DFT results

Q: What does r2SCAN meta-GGA give for intermetallic PdPt3 (I4/mmm, no. 139)?
A: The nearest neighbours (Pd–Pt) is 2.78 Å and the nearest neighbours (Pt–Pt) is 2.78 Å.

Task: estimate the r2SCAN+rVV10 result for La2Pt2Te (lanthanum platinum telluride) (I4/mmm, no. 139).
Answer: interband ε2 (3 eV) 9.6 and interband ε2 (5 eV) 12

Task: estimate the r2SCAN meta-GGA result for intermetallic Pd2AlBi (P4/mmm, no. 123).
Answer: mean Bader charge (Pd) -1.05 e, mean Bader charge (Al) 1.86 e and mean Bader charge (Bi) 0.23 e

Q: What does r2SCAN meta-GGA give for BaSr5Au4 (C2/m)?
A: The wavelength (dip in reflectance) is 410 nm and the reflectance (dip in reflectance) is 15 %.

Task: estimate the r2SCAN meta-GGA result for intermetallic Ca2Ag3Ga (Cm, no. 8).
Answer: interband ε2 (0.5 eV) 85, interband ε2 (0.75 eV) 61, interband ε2 (1 eV) 37, interband ε2 (1.25 eV) 30, interband ε2 (1.5 eV) 21 and interband ε2 (2 eV) 15

Task: estimate the r2SCAN meta-GGA result for CuCdAlS3 (copper cadmium aluminum sulfide) (Cm, no. 8).
Answer: electron density of states mass 0.21 m_e, effective density of conduction states at 300 K 2.5e+18 per cm³, distance to the next conduction band 1.39 eV, hole mass 1.0 m_e, hole density of states mass 3.3 m_e and effective density of valence states at 300 K 1.5e+20 per cm³

Task: estimate the r2SCAN+rVV10 result for Na3Pa2NpTe6 (sodium protactinium neptunium telluride) (C2/m, no. 12).
Answer: formation energy -1.15 eV per atom

Q: What does r2SCAN+rVV10 give for Fr3Cu3Sb2 (francium copper antimonide) (R-3m, no. 166)?
A: The formation energy is -0.23 eV per atom.

Q: What does r2SCAN+rVV10 give for Ac5GaTe8 (actinium gallium telluride) (I-4, no. 82)?
A: The field gradient Vzz (Ga) is 2.73 ×10²¹ V/m², the field gradient's asymmetry (Ga) is 0.00, the quadrupole coupling size (Ga) is 11.3 MHz and the highest NQR line (Ga) is 5.64 MHz.

Task: estimate the r2SCAN meta-GGA result for intermetallic CaNiCu2 (R-3m, no. 166).
Answer: states at the Fermi level 0.43 per eV per atom

Task: estimate the r2SCAN+U result for Mg2VF6 (magnesium vanadium fluoride) (P42/mnm, no. 136).
Answer: Curie Weiss temperature 0.46 K

Task: estimate the r2SCAN+rVV10 shifted to the HSE06 gap result for Cs2Hg2MnCl4 (cesium mercury manganese chloride) (I4/mmm, no. 139).
Answer: refractive index at 589 nm (across c) 2.05 and refractive index at 589 nm (along c) 2.44

Task: estimate the r2SCAN meta-GGA result for intermetallic TaNiRh2 (P4/mmm, no. 123) (remark: metallic, and in good metals electrons carry most of the heat).
Answer: electronic thermal conductivity by Wiedemann Franz at 300 K 36 W/(m K), bulk over shear modulus 1.94, longitudinal sound speed 5.77 km/s, transverse sound speed 3.19 km/s, mean sound speed 3.55 km/s, Debye temperature 442 K and minimum lattice thermal conductivity 1.2 W/(m K)

Q: What does r2SCAN+rVV10 give for TlPb2LaS4 (thallium lead lanthanum sulfide) (P2/m, no. 10)?
A: The formation energy is -1.15 eV per atom.

Task: estimate the r2SCAN+rVV10 shifted to the HSE06 gap result for YPaSe4 (yttrium protactinium selenide) (C2/m, no. 12).
Answer: refractive index at long wavelengths 2.57, electronic permittivity 6.62, refractive index at 589 nm 2.87, birefringence at long wavelengths 0.346, birefringence at 589 nm 0.520 and onset of direct absorption at 1 per μm 2.27 eV

Q: What does r2SCAN meta-GGA give for KBaEuWO6 (F-43m)?
A: The electron effective mass is 5.20 electron masses.

Task: estimate the r2SCAN+rVV10 result for RaBeCl4 (Pnna).
Answer: nearest neighbours (Be–Cl) 2.02 Å and nearest neighbours (Ra–Cl) 3.22 Å

Task: estimate the r2SCAN meta-GGA result for Ba2Zn3In4Ge (barium zinc indium germanide) (P-4m2, no. 115).
Answer: reflectance (450 nm) 58 %, reflectance (550 nm) 55 %, reflectance (633 nm) 58 % and reflectance (650 nm) 58 %

Q: What does r2SCAN meta-GGA give for TlC4O2F2 (P-1, no. 2)?
A: The field gradient Vzz (Tl) is -6.95 ×10²¹ V/m² and the field gradient's asymmetry (Tl) is 0.89.

Task: estimate the r2SCAN+rVV10 result for C6H6CoN8O4 (C2/c).
Answer: magnetisation 0.15 T

Task: estimate the r2SCAN meta-GGA result for Fr4Tl5As (francium thallium arsenide) (I4, no. 79).
Answer: mean Bader charge (Fr) 0.68 e, mean Bader charge (Tl) -0.36 e and mean Bader charge (As) -0.92 e

Task: estimate the r2SCAN meta-GGA result for ScZnInGa (Pmmm).
Answer: formation energy -0.43 eV per atom

Q: What does r2SCAN+U give for CoMo2Sb2O10 (C2/c)?
A: The electron effective mass is 3.40 electron masses.

Task: estimate the r2SCAN meta-GGA result for intermetallic Ca2Pd3Zn (R-3m, no. 166).
Answer: mean Bader basin volume (Ca) 13.7 Å³, mean Bader basin volume (Pd) 22.9 Å³ and mean Bader basin volume (Zn) 15.8 Å³